HSE06 predicts that monoclinic Ag$_{3}$Ga$_{11}$ in Cm has a theoretical bandgap of 0.00 eV.

r2SCAN predicts that hexagonal Ga$_{3}$La$_{3}$Ni$_{2}$ in P-62m has an ε$_{2}$ at 3 eV excluding the intraband (Drude) term of 12 and an ε$_{2}$ at 5 eV excluding the intraband (Drude) term of 7.2.

r2SCAN gives Na4CuAgP2 in C2/m a distance to the convex hull of 0.0 meV per atom, a crystal binding energy relative to isolated atoms of 2.68 eV per atom and a mass per unit volume of 3.31 g/cc.

r²SCAN+rVV10 predicts that rhombohedral MnRb$_{2}$S$_{8}$Zr$_{3}$ in R3m has a m$_{e}$* (∥ ab) of 0.70 m_0 and an electron m* (∥ c) of 28 m_0.

r2SCAN gives TiNi14Ga in P4/mmm a ⟨V$_{Bader}$⟩(Ti) of 8.8 Å^3, a ⟨V$_{Bader}$⟩(Ni) of 11.0 Å^3 and a ⟨V$_{Bader}$⟩(Ga) of 10.9 Å^3.

r²SCAN shifted to the HSE06 gap predicts that monoclinic HoN$_{6}$Tm$_{5}$ in C2/m (remark: 4f levels left out) has a theoretical optical absorption onset relative to E$_{g}$ of 0.54 eV, an energy at which direct absorption first reaches 10 per micrometre of 1.61 eV, an α$_{direct}$ at λ = 589 nm of 19 per μm and a η$_{max}$ of an ideal 0.5 μm thick solar cell (direct transitions only) of 17.6 %.

r2SCAN gives the 119Sn Mössbauer spectrum of trigonal AuLa$_{2}$Pd$_{3}$Sn$_{2}$ in P3m1 a site-averaged isomer shift δ$_{IS}$ (CaSnO$_{3}$ or SnO$_{2}$ reference) of 1.75 mm/s.

r²SCAN shifted to the HSE06 gap predicts that trigonal potassium sulphite in P-3m1 has a long-wavelength index of refraction of 1.58, a high-frequency relative permittivity of 2.51, a n(589 nm) of 1.60, a birefringence Δn at long wavelengths of 0.060, a birefringence at 589 nm of 0.063 and an Abbe coefficient of 52.

r²SCAN+rVV10 gives monoclinic C$_{3}$H$_{5}$CdCl$_{3}$N$_{2}$ in C2/c a heat of formation of -0.47 eV per atom.

r2SCAN gives tetragonal Al$_{4}$Ni$_{2}$TiZn in I4/mmm an ε$_{2}$ at 0.5 eV excluding the intraband (Drude) term of 39, an ε$_{2}$ at 0.75 eV excluding the intraband (Drude) term of 39, an ε$_{2}$ at 1 eV excluding the intraband (Drude) term of 25, an ε$_{2}$ at 1.25 eV excluding the intraband (Drude) term of 24, an ε$_{2}$ at 1.5 eV excluding the intraband (Drude) term of 22 and an ε$_{2}$ at 2 eV excluding the intraband (Drude) term of 18.

r²SCAN+rVV10 predicts that rock-salt lanthanum arsenide in Fm-3m has an ε$_{2}$ at 3 eV excluding the intraband (Drude) term of 8.4 and an ε$_{2}$ at 5 eV excluding the intraband (Drude) term of 7.6.

r2SCAN gives orthorhombic AlAu$_{8}$Hf$_{2}$ in Immm a cell volume per atom of 18.1 Å3/atom.